Calculations on TlTaO3 (thallium tantalum oxide) [C2/m, #12] with HSE06 yield a formation energy of -2.32 eV per atom.
Calculations on BaAl3Sn [I4mm] with r2SCAN yield a formation energy of -0.31 eV per atom.
With r2SCAN, we obtain for LiTa3O8 (lithium tantalum oxide) [P2, #3] a formation energy of -3.02 eV per atom.
Calculations on BiThTe (bismuth thorium telluride) [P4/nmm, #129] with r2SCAN yield a formation energy of -1.07 eV per atom.